Relaxed structures from a DFT study of P on Sb's site at the Sb core of the 30° Shockley partial in GaSb (F-43m)

They can include metastable forms and reference structures, such as a clean host or a free molecule. Learned potentials proposed many of the starting structures, and made any amorphous part.

The defect in the dipole's cell (Ga288PSb287), relaxed in r2SCAN:
576
Lattice="23.1983 -21.2788 1.0439 21.9976 21.2788 -0.9209 0 0 17.3492" pbc="T T T"
Sb 13.515 10.176 -0.387
Ga 31.075 11.069 -0.311
Sb 18.599 6.632 -0.197
Sb 26.129 6.624 -0.163
Ga 21.111 7.508 -0.162
Ga 28.624 7.505 -0.221
Sb 21.084 10.163 -0.176
Sb 28.593 10.158 -0.226
Ga 16.041 11.05 -0.248
Ga 23.591 11.044 -0.17
Sb 16.071 13.715 -0.218
Ga 26.093 14.584 -0.164
Sb 23.705 3.083 -0.077
Ga 18.664 3.979 -0.123
Ga 26.199 3.971 -0.105
Sb 23.593 13.7 -0.132
Ga 18.594 14.594 -0.143
Sb 26.115 17.238 -0.086
Sb 18.662 17.253 -0.054
Ga 21.185 18.152 -0.026
Ga 16.437 0.447 0.082
Ga 23.823 0.43 0.053
Sb 13.99 -0.495 0.194
Ga 14.047 -3.151 0.301
Ga 29.065 -3.096 0.264
Sb 31.692 -7.502 0.433
Sb 34.229 -3.876 0.434
Ga 11.602 -6.803 0.521
Ga 34.211 -6.562 0.535
Sb 11.63 -4.182 0.536
Sb 9.079 -7.577 0.642
Ga 6.601 -3.144 0.761
Ga 36.776 -3.035 0.929
Sb 6.673 -0.475 0.942
Ga 4.239 0.482 1.071
Sb 44.607 -0.46 1.183
Ga 42.129 0.446 1.247
Sb 4.578 3.122 1.307
Sb 36.939 -0.389 1.407
Ga 7.139 3.971 1.385
Sb 7.186 6.636 1.485
Ga 37.318 4.059 1.622
Sb 37.354 6.698 1.659
Ga 9.717 7.5 1.693
Sb 12.309 2.974 1.825
Sb 34.833 3.221 1.826
Ga 32.36 7.565 1.799
Sb 32.341 10.205 1.827
Ga 12.256 11.097 1.753
P 10.364 -0.705 1.917
Ga 14.824 3.927 1.946
Sb 14.79 6.6 1.861
Sb 29.887 6.636 1.937
Sb 17.303 10.161 1.934
Ga 29.947 3.98 2.005
Sb 22.375 6.627 2.015
Ga 17.311 7.496 1.956
Ga 24.877 7.51 2.006
Sb 24.85 10.166 1.994
Ga 19.82 11.044 1.99
Ga 27.35 11.054 1.951
Sb 19.838 13.704 2.029
Sb 27.352 13.711 1.983
Ga 22.35 14.591 2.047
Sb 32.521 -0.434 2.132
Sb 19.938 3.091 2.068
Sb 27.462 3.088 2.066
Ga 22.441 3.972 2.078
Sb 22.404 17.249 2.136
Ga 24.911 18.146 2.113
Sb 25.128 -0.455 2.212
Ga 12.509 0.32 2.243
Ga 20.09 0.442 2.246
Ga 27.62 0.434 2.168
Ga 22.771 -17.267 2.348
Sb 17.601 -0.452 2.298
Sb 20.267 -18.167 2.382
Sb 22.835 -14.611 2.429
Ga 25.346 -13.727 2.441
Ga 22.83 -6.642 2.441
Sb 22.769 -3.988 2.372
Ga 17.751 -3.106 2.399
Ga 25.271 -3.107 2.375
Ga 17.849 -13.707 2.495
Sb 17.853 -11.058 2.522
Sb 25.37 -11.069 2.473
Ga 20.351 -10.177 2.474
Ga 27.885 -10.19 2.52
Sb 20.329 -7.524 2.458
Sb 27.878 -7.53 2.493
Ga 15.315 -6.659 2.539
Sb 15.27 -4.006 2.489
Sb 30.353 -3.979 2.477
Ga 32.863 -3.052 2.53
Ga 30.393 -6.639 2.575
Ga 10.342 -3.05 2.562
Sb 32.942 -11.098 2.685
Ga 12.847 -10.214 2.664
Sb 12.833 -7.569 2.701
Sb 35.478 -7.501 2.739
Ga 34.812 0.708 2.661
Ga 7.85 -6.671 2.823
Sb 7.881 -4.016 2.873
Ga 8.315 0.349 2.891
Ga 38.011 -6.653 2.982
Sb 38.068 -3.991 3.071
Ga 40.617 -3.126 3.168
Sb 3.058 -0.465 3.225
Ga 0.585 0.456 3.288
Sb 40.895 -0.471 3.401
Ga 38.427 0.396 3.504
Sb 8.476 2.998 3.506
Sb 38.541 3.089 3.734
Ga 36.11 7.564 3.847
Ga 11.004 3.886 3.918
Sb 10.999 6.573 3.891
Sb 13.518 10.177 3.949
Ga 33.626 4.172 3.986
Sb 33.589 6.78 3.98
Ga 13.516 7.497 4.003
Ga 31.093 11.063 4.018
Sb 18.592 6.624 4.141
Ga 28.634 7.52 4.111
Sb 28.599 10.172 4.108
Ga 16.039 11.059 4.09
Sb 16.061 13.726 4.123
Sb 16.134 3.084 4.158
Sb 31.208 3.092 4.157
Ga 18.653 3.968 4.213
Ga 26.202 3.97 4.229
Sb 26.14 6.626 4.17
Ga 21.105 7.506 4.175
Sb 21.086 10.163 4.159
Ga 23.595 11.05 4.165
Sb 23.609 13.708 4.201
Ga 18.585 14.596 4.201
Ga 26.114 14.599 4.169
Sb 26.172 17.257 4.245
Ga 31.276 0.411 4.31
Sb 23.71 3.087 4.257
Sb 18.643 17.255 4.297
Ga 21.163 18.151 4.318
Sb 21.387 -0.451 4.399
Sb 28.805 -0.455 4.392
Ga 16.235 0.439 4.408
Ga 23.874 0.436 4.374
Sb 24.005 -18.16 4.51
Ga 26.528 -17.264 4.526
Ga 21.507 -3.103 4.53
Sb 13.717 -0.486 4.514
Ga 19.024 -17.271 4.57
Sb 19.084 -14.613 4.644
Sb 26.598 -14.607 4.614
Ga 21.584 -13.724 4.607
Sb 21.599 -11.067 4.64
Ga 24.105 -10.184 4.638
Sb 24.088 -7.528 4.62
Ga 26.599 -6.652 4.646
Ga 19.075 -6.644 4.628
Sb 19.016 -3.992 4.565
Sb 26.542 -3.996 4.568
Ga 13.994 -3.124 4.65
Ga 29.049 -3.1 4.609
Ga 29.124 -13.731 4.681
Sb 29.159 -11.065 4.703
Ga 16.605 -10.179 4.702
Sb 16.582 -7.531 4.693
Sb 14.117 -11.08 4.797
Ga 31.683 -10.179 4.826
Sb 31.699 -7.502 4.769
Ga 11.529 -6.605 4.829
Sb 11.488 -3.918 4.819
Sb 34.248 -3.878 4.768
Ga 34.22 -6.564 4.869
Sb 9.071 -7.565 4.975
Ga 6.683 -3.127 5.094
Ga 36.819 -3.078 5.246
Sb 6.997 -0.471 5.152
Ga 34.901 0.702 5.175
Ga 4.471 0.446 5.311
Sb 44.518 -0.46 5.554
Ga 42.039 0.449 5.635
Sb 4.612 3.103 5.624
Sb 37.187 -0.459 5.69
Ga 7.163 3.943 5.671
Sb 7.202 6.619 5.79
Ga 37.345 4.065 5.919
Sb 37.362 6.703 5.993
Ga 9.726 7.495 6.02
Sb 34.875 3.201 6.075
Ga 12.257 11.098 6.089
Sb 12.32 3.024 6.187
Sb 14.798 6.619 6.206
Ga 32.352 7.58 6.181
Sb 32.337 10.217 6.184
Ga 14.842 3.952 6.295
Ga 29.937 3.985 6.304
Sb 22.373 6.623 6.349
Sb 29.879 6.641 6.275
Ga 17.319 7.507 6.294
Ga 24.875 7.502 6.337
Sb 17.309 10.168 6.268
Sb 24.841 10.155 6.33
Ga 19.827 11.047 6.325
Ga 27.339 11.033 6.29
Sb 27.327 13.683 6.328
Sb 32.747 -0.377 6.412
Sb 19.938 3.09 6.4
Sb 27.454 3.088 6.406
Ga 22.441 3.969 6.413
Sb 19.849 13.706 6.36
Ga 22.36 14.596 6.377
Ga 24.93 18.158 6.43
Sb 17.609 -0.454 6.544
Ga 20.097 0.44 6.53
Sb 22.421 17.253 6.459
Sb 25.091 -0.458 6.578
Ga 27.57 0.434 6.551
Sb 20.251 -18.164 6.725
Ga 22.76 -17.265 6.691
Sb 22.763 -3.989 6.715
Ga 17.746 -3.104 6.717
Ga 25.265 -3.109 6.716
Sb 22.829 -14.609 6.769
Ga 17.855 -13.703 6.828
Ga 25.339 -13.718 6.78
Sb 25.37 -11.06 6.81
Ga 20.351 -10.175 6.815
Sb 20.325 -7.522 6.802
Sb 27.888 -7.519 6.83
Ga 22.826 -6.643 6.783
Sb 15.267 -4.01 6.801
Sb 30.376 -3.957 6.808
Ga 12.562 0.417 6.764
Sb 17.853 -11.054 6.863
Ga 27.888 -10.181 6.858
Sb 12.824 -7.556 6.944
Ga 15.314 -6.661 6.861
Ga 30.407 -6.623 6.908
Ga 32.892 -3.014 6.852
Sb 32.945 -11.102 7.02
Ga 12.842 -10.202 6.956
Sb 35.474 -7.5 7.081
Ga 10.31 -3.25 7.135
Ga 7.819 -6.719 7.17
Ga 38.004 -6.648 7.333
Sb 7.822 -4.081 7.253
Sb 38.049 -3.984 7.439
Ga 40.593 -3.114 7.519
Sb 3.141 -0.451 7.463
Ga 7.944 0.472 7.482
Ga 0.657 0.454 7.553
Sb 10.293 -0.664 7.765
Sb 40.775 -0.45 7.799
Ga 38.286 0.487 7.944
Sb 8.401 3.082 7.884
Sb 38.513 3.147 8.086
Sb 10.986 6.58 8.234
Ga 36.105 7.578 8.18
Ga 10.98 3.895 8.273
Ga 33.641 4.011 8.297
Sb 33.624 6.669 8.303
Ga 13.51 7.504 8.343
Sb 13.518 10.182 8.286
Sb 28.59 10.154 8.448
Ga 16.045 11.055 8.426
Ga 31.072 11.068 8.361
Sb 16.167 3.088 8.498
Sb 31.175 3.121 8.483
Ga 18.668 3.984 8.55
Sb 18.604 6.638 8.478
Sb 26.126 6.621 8.51
Ga 21.115 7.511 8.512
Ga 28.622 7.502 8.452
Sb 21.087 10.166 8.498
Ga 23.593 11.046 8.504
Sb 16.073 13.72 8.455
Sb 23.594 13.702 8.541
Ga 18.598 14.598 8.53
Ga 26.094 14.587 8.51
Ga 31.403 0.478 8.555
Sb 23.702 3.082 8.596
Ga 26.196 3.968 8.569
Sb 26.124 17.242 8.588
Sb 18.666 17.256 8.619
Ga 21.191 18.155 8.646
Sb 21.32 -0.451 8.743
Sb 28.909 -0.446 8.69
Ga 16.456 0.45 8.735
Ga 23.814 0.429 8.724
Sb 24.021 -18.163 8.834
Ga 26.543 -17.268 8.844
Sb 14.014 -0.479 8.828
Ga 19.022 -17.267 8.916
Sb 26.606 -14.611 8.937
Ga 21.581 -13.723 8.948
Sb 18.994 -3.985 8.901
Sb 26.553 -3.987 8.902
Ga 21.489 -3.102 8.867
Ga 29.064 -3.096 8.939
Sb 19.079 -14.609 8.985
Ga 29.135 -13.749 8.999
Sb 21.603 -11.066 8.977
Sb 29.162 -11.077 9.032
Ga 16.59 -10.181 9.039
Ga 24.109 -10.181 8.976
Sb 16.56 -7.529 9.032
Sb 24.096 -7.524 8.956
Ga 19.056 -6.64 8.966
Ga 26.607 -6.644 8.981
Ga 14.034 -3.141 8.981
Sb 14.088 -11.048 9.13
Sb 31.693 -7.504 9.107
Sb 34.23 -3.876 9.108
Ga 31.683 -10.183 9.16
Ga 11.607 -6.821 9.176
Ga 34.212 -6.563 9.209
Sb 11.625 -4.209 9.183
Sb 9.077 -7.58 9.313
Ga 6.612 -3.132 9.441
Ga 36.777 -3.034 9.604
Sb 6.658 -0.454 9.6
Ga 4.223 0.478 9.718
Sb 44.62 -0.458 9.852
Ga 42.14 0.445 9.919
Sb 4.572 3.119 9.977
Ga 7.125 3.989 10.042
Sb 36.941 -0.388 10.083
Sb 7.183 6.649 10.149
Ga 37.317 4.063 10.297
Sb 37.351 6.704 10.333
Ga 9.719 7.499 10.366
Ga 12.258 11.099 10.428
Sb 12.36 3.045 10.509
Sb 34.833 3.223 10.5
Sb 14.811 6.637 10.538
Ga 32.359 7.565 10.473
Sb 32.339 10.205 10.5
Ga 14.865 3.978 10.624
Sb 29.885 6.634 10.611
Ga 17.329 7.518 10.631
Sb 17.312 10.177 10.609
Ga 27.34 11.035 10.625
Sb 10.37 -0.67 10.683
Sb 19.937 3.091 10.743
Sb 27.459 3.087 10.74
Ga 29.945 3.978 10.679
Sb 22.372 6.623 10.69
Ga 24.874 7.502 10.681
Sb 24.841 10.156 10.669
Ga 19.828 11.054 10.664
Sb 19.843 13.712 10.703
Sb 27.332 13.687 10.659
Ga 22.354 14.596 10.721
Sb 32.522 -0.434 10.806
Ga 27.615 0.433 10.842
Ga 22.439 3.969 10.753
Sb 22.408 17.254 10.81
Ga 24.916 18.151 10.786
Sb 25.12 -0.455 10.885
Ga 12.737 0.439 10.947
Ga 20.086 0.442 10.92
Ga 22.774 -17.268 11.02
Sb 22.766 -3.986 11.044
Ga 25.269 -3.107 11.049
Sb 17.597 -0.449 10.97
Sb 20.27 -18.167 11.055
Sb 22.837 -14.612 11.102
Ga 25.348 -13.728 11.112
Sb 25.371 -11.069 11.145
Ga 20.349 -10.175 11.148
Sb 20.326 -7.522 11.13
Ga 22.828 -6.641 11.114
Ga 17.749 -3.101 11.073
Ga 17.848 -13.706 11.169
Sb 17.85 -11.056 11.195
Ga 27.887 -10.192 11.189
Sb 27.879 -7.531 11.165
Ga 15.31 -6.658 11.214
Ga 30.394 -6.639 11.249
Sb 15.267 -4.004 11.16
Sb 30.353 -3.979 11.151
Ga 32.863 -3.052 11.204
Ga 12.845 -10.21 11.34
Ga 10.337 -3.258 11.293
Ga 34.813 0.709 11.334
Sb 32.943 -11.098 11.359
Sb 12.828 -7.566 11.375
Sb 35.48 -7.5 11.414
Ga 7.825 -6.715 11.499
Sb 7.844 -4.072 11.556
Ga 38.013 -6.652 11.657
Sb 38.07 -3.99 11.745
Ga 8.116 0.454 11.663
Ga 40.62 -3.124 11.841
Sb 3.072 -0.461 11.899
Ga 0.596 0.453 11.964
Sb 40.903 -0.47 12.075
Ga 38.433 0.397 12.177
Sb 8.433 3.07 12.199
Sb 38.542 3.09 12.406
Ga 36.108 7.569 12.524
Ga 10.998 3.881 12.601
Sb 10.995 6.573 12.569
Sb 13.517 10.18 12.626
Ga 33.626 4.173 12.66
Sb 33.588 6.781 12.655
Ga 13.514 7.501 12.68
Ga 31.093 11.054 12.695
Sb 16.144 3.089 12.838
Sb 31.208 3.092 12.832
Sb 18.595 6.629 12.817
Sb 26.139 6.623 12.846
Ga 28.633 7.516 12.786
Sb 21.086 10.164 12.835
Sb 28.597 10.167 12.783
Ga 23.594 11.048 12.841
Ga 16.04 11.062 12.766
Sb 16.062 13.729 12.798
Ga 26.11 14.593 12.846
Sb 23.709 3.085 12.932
Ga 18.66 3.973 12.892
Ga 26.201 3.968 12.905
Ga 21.108 7.507 12.851
Sb 23.605 13.706 12.877
Ga 18.586 14.598 12.876
Sb 26.163 17.253 12.924
Ga 23.87 0.434 13.05
Ga 31.275 0.41 12.984
Sb 18.644 17.256 12.971
Ga 21.164 18.152 12.993
Sb 21.381 -0.451 13.076
Sb 28.804 -0.455 13.065
Ga 16.278 0.445 13.114
Sb 24.004 -18.161 13.184
Ga 19.027 -17.272 13.244
Ga 26.525 -17.263 13.198
Sb 19.016 -3.991 13.237
Sb 26.542 -3.998 13.241
Ga 21.507 -3.103 13.205
Sb 13.771 -0.473 13.242
Sb 19.085 -14.613 13.317
Sb 26.598 -14.606 13.287
Ga 21.585 -13.725 13.28
Sb 21.599 -11.067 13.313
Ga 24.106 -10.185 13.311
Sb 24.088 -7.529 13.292
Ga 26.599 -6.654 13.32
Ga 19.074 -6.644 13.303
Ga 14.007 -3.12 13.325
Ga 29.048 -3.1 13.282
Ga 29.12 -13.724 13.351
Sb 29.158 -11.061 13.375
Ga 16.603 -10.18 13.376
Sb 16.581 -7.532 13.366
Sb 31.699 -7.501 13.443
Sb 34.249 -3.878 13.442
Sb 14.114 -11.075 13.475
Ga 31.684 -10.178 13.499
Ga 11.54 -6.634 13.533
Ga 34.221 -6.564 13.543
Sb 11.515 -3.958 13.552
Sb 9.072 -7.576 13.651
Ga 6.676 -3.148 13.775
Ga 34.902 0.702 13.848
Ga 36.82 -3.078 13.919
Sb 6.953 -0.484 13.894
Ga 4.446 0.447 14.022
Sb 44.527 -0.459 14.232
Ga 42.046 0.448 14.311
Sb 4.599 3.108 14.303
Sb 37.188 -0.459 14.362
Ga 7.135 3.985 14.358
Sb 7.192 6.647 14.475
Ga 37.346 4.064 14.592
Sb 34.876 3.2 14.748
Sb 37.363 6.702 14.666
Ga 9.723 7.5 14.696
Ga 12.256 11.099 14.766
Sb 12.307 3.014 14.873
Sb 14.792 6.613 14.881
Ga 32.353 7.577 14.858
Sb 17.306 10.165 14.943
Sb 32.338 10.215 14.862
Ga 14.835 3.943 14.97
Ga 29.937 3.984 14.979
Sb 22.373 6.622 15.026
Sb 29.879 6.64 14.951
Ga 17.315 7.502 14.969
Ga 24.876 7.501 15.013
Sb 24.84 10.154 15.005
Ga 19.825 11.044 15.001
Ga 27.339 11.031 14.965
Sb 19.846 13.704 15.036
Sb 27.327 13.681 15.004
Sb 32.748 -0.377 15.085
Sb 19.941 3.089 15.079
Sb 27.454 3.088 15.081
Ga 22.443 3.969 15.09
Ga 22.357 14.594 15.054
Sb 22.415 17.252 15.136
Ga 24.923 18.158 15.109
Sb 17.621 -0.457 15.25
Ga 20.106 0.44 15.22
Ga 27.571 0.434 15.225
Sb 25.092 -0.459 15.253
Sb 20.253 -18.164 15.4
Ga 22.762 -17.266 15.366
Sb 22.83 -14.609 15.444
Sb 22.765 -3.99 15.389
Ga 17.757 -3.108 15.396
Ga 25.266 -3.11 15.39
Ga 17.856 -13.704 15.501
Ga 25.34 -13.719 15.455
Sb 17.854 -11.055 15.536
Sb 25.371 -11.061 15.484
Ga 20.353 -10.176 15.488
Ga 27.889 -10.182 15.535
Sb 20.326 -7.523 15.475
Sb 27.888 -7.52 15.504
Ga 15.32 -6.666 15.538
Ga 22.827 -6.644 15.456
Sb 15.28 -4.015 15.474
Sb 30.376 -3.957 15.482
Ga 32.892 -3.013 15.526
Ga 12.555 0.41 15.489
Ga 12.844 -10.207 15.644
Sb 12.83 -7.562 15.647
Ga 30.407 -6.623 15.582
Sb 32.944 -11.098 15.695
Sb 35.473 -7.5 15.757
Ga 7.821 -6.729 15.843
Ga 10.305 -3.243 15.848
Sb 7.821 -4.091 15.932
Ga 38.004 -6.649 16.009
Sb 38.048 -3.984 16.114
Ga 40.592 -3.114 16.194
Sb 3.136 -0.452 16.168
Ga 0.653 0.454 16.244
Ga 7.941 0.481 16.199
Sb 40.774 -0.45 16.471
Sb 10.278 -0.666 16.591
Ga 38.286 0.486 16.617
Sb 8.385 3.095 16.551
Sb 38.513 3.145 16.759
Sb 10.979 6.579 16.909
Ga 36.108 7.57 16.856
Ga 10.963 3.893 16.953
Ga 33.642 4.009 16.971
Sb 33.625 6.667 16.979
Ga 13.503 7.496 17.019
Ga 31.405 0.477 17.229
Sb 16.16 3.08 17.173
Sb 31.175 3.121 17.158
Sb 21.332 -0.452 17.425
Sb 28.911 -0.446 17.364
Sb 24.018 -18.162 17.514
Ga 26.539 -17.266 17.526
Ga 21.495 -3.104 17.544
Ga 19.022 -17.267 17.59
Sb 26.604 -14.609 17.616
Ga 21.582 -13.723 17.622
Sb 24.097 -7.525 17.63
Ga 19.061 -6.644 17.642
Sb 19.001 -3.989 17.579
Sb 26.554 -3.987 17.577
Sb 19.08 -14.609 17.659
Ga 29.132 -13.744 17.689
Sb 21.603 -11.066 17.652
Sb 29.16 -11.074 17.714
Ga 16.593 -10.184 17.715
Ga 24.11 -10.182 17.651
Sb 16.566 -7.532 17.708
Ga 26.608 -6.644 17.656
Sb 14.093 -11.058 17.81
Ga 31.682 -10.181 17.836
